{"formula": "RuCo2CuRh2Al6", "sg": "Pmm2", "xc": "TM", "remark": "doubtful: it includes the strain energy of another functional's geometry", "energy of formation [eV/atom]": -0.71}
{"formula": "tetragonal SrMnP", "sg": "P4/nmm", "case": "at a pressure of 3 GPa", "xc": "HSE06", "remark": "doubtful: the cell isn't fully relaxed", "volume [Å³/atom]": 21.5}